LaIrSn5 (P4/mmm) by DFT (r2SCAN) => absorption of a small sphere in water (400 to 700 nm) 11 μm²/μm³, absorption of a small sphere in water (700 to 1350 nm) 3.7 μm²/μm³
Y3Mg3IrPtCu (P-6) by DFT (r2SCAN) => absorption of a small sphere in water (400 to 700 nm) 19 μm²/μm³, absorption of a small sphere in water (700 to 1350 nm) 5.7 μm²/μm³
La2NiZn5 (Cmcm) by DFT (r2SCAN) => absorption of a small sphere in water (400 to 700 nm) 18 μm²/μm³, absorption of a small sphere in water (700 to 1350 nm) 4.2 μm²/μm³
CuPt-type PdAg by DFT (r2SCAN) => absorption of a small sphere in water (400 to 700 nm) 21 μm²/μm³, absorption of a small sphere in water (700 to 1350 nm) 5.6 μm²/μm³
BaCu4SbP2 (P4/mmm) by DFT (r2SCAN) => absorption of a small sphere in water (400 to 700 nm) 19 μm²/μm³, absorption of a small sphere in water (700 to 1350 nm) 11 μm²/μm³
Ru3PdAl4 (Pmmm) by DFT (r2SCAN) => absorption of a small sphere in water (400 to 700 nm) 17 μm²/μm³, absorption of a small sphere in water (700 to 1350 nm) 9.7 μm²/μm³
YRh4ZnAl2 (P4/mmm) by DFT (r2SCAN) => absorption of a small sphere in water (400 to 700 nm) 15 μm²/μm³, absorption of a small sphere in water (700 to 1350 nm) 5.1 μm²/μm³
La2RhS (Cmcm) by r2SCAN+rVV10 => absorption of a small sphere in water (400 to 700 nm) 21 μm²/μm³, absorption of a small sphere in water (700 to 1350 nm) 6.7 μm²/μm³
YPt2In (P21/m) by DFT (r2SCAN) => absorption of a small sphere in water (400 to 700 nm) 18 μm²/μm³, absorption of a small sphere in water (700 to 1350 nm) 4.5 μm²/μm³
H2Te (P21/m) by r2SCAN+rVV10 => absorption of a small sphere in water (400 to 700 nm) 15 μm²/μm³, absorption of a small sphere in water (700 to 1350 nm) 1.5 μm²/μm³
LaV2Al20 (Fd-3m) by DFT (r2SCAN) => absorption of a small sphere in water (400 to 700 nm) 11 μm²/μm³, absorption of a small sphere in water (700 to 1350 nm) 2.3 μm²/μm³
Ba2MgAg6Al (R-3m) by DFT (r2SCAN) => absorption of a small sphere in water (400 to 700 nm) 35 μm²/μm³, absorption of a small sphere in water (700 to 1350 nm) 4.7 μm²/μm³
Ca3Pt9B2As (P-3m1) by DFT (r2SCAN) => absorption of a small sphere in water (400 to 700 nm) 19 μm²/μm³, absorption of a small sphere in water (700 to 1350 nm) 4.6 μm²/μm³
ScHf3Ni12 (P4/mmm) by DFT (r2SCAN) => absorption of a small sphere in water (400 to 700 nm) 8.4 μm²/μm³, absorption of a small sphere in water (700 to 1350 nm) 1.6 μm²/μm³
CoPd2Pt (P4mm) by DFT (r2SCAN) => absorption of a small sphere in water (400 to 700 nm) 14 μm²/μm³, absorption of a small sphere in water (700 to 1350 nm) 2.8 μm²/μm³
Ag5AsSe6 (C2/m) by DFT (r2SCAN) => absorption of a small sphere in water (400 to 700 nm) 21 μm²/μm³, absorption of a small sphere in water (700 to 1350 nm) 8.3 μm²/μm³
YNi2Al3 (Cmcm) by DFT (r2SCAN) => absorption of a small sphere in water (400 to 700 nm) 15 μm²/μm³, absorption of a small sphere in water (700 to 1350 nm) 6.4 μm²/μm³
SrAuSi2 (P21/m) by DFT (r2SCAN) => absorption of a small sphere in water (400 to 700 nm) 14 μm²/μm³, absorption of a small sphere in water (700 to 1350 nm) 5.3 μm²/μm³
BaRhIrSb2 (I-4m2) by r2SCAN+rVV10 => absorption of a small sphere in water (400 to 700 nm) 19 μm²/μm³, absorption of a small sphere in water (700 to 1350 nm) 7.8 μm²/μm³
Nb12RhSn3 (Pmmm) by DFT (r2SCAN) => absorption of a small sphere in water (400 to 700 nm) 12 μm²/μm³, absorption of a small sphere in water (700 to 1350 nm) 3.3 μm²/μm³
AgZn2Ga (R3m) by DFT (r2SCAN) => absorption of a small sphere in water (400 to 700 nm) 6.2 μm²/μm³, absorption of a small sphere in water (700 to 1350 nm) 2.0 μm²/μm³
MnCo3Ga4 (P4/mmm) by DFT (r2SCAN) => absorption of a small sphere in water (400 to 700 nm) 16 μm²/μm³, absorption of a small sphere in water (700 to 1350 nm) 6.3 μm²/μm³
Ca2Ag2In (C2/c) by DFT (r2SCAN) => absorption of a small sphere in water (400 to 700 nm) 35 μm²/μm³, absorption of a small sphere in water (700 to 1350 nm) 4.6 μm²/μm³
Mg2Ni21P6 (Fm-3m) by DFT (r2SCAN) => absorption of a small sphere in water (400 to 700 nm) 18 μm²/μm³, absorption of a small sphere in water (700 to 1350 nm) 4.6 μm²/μm³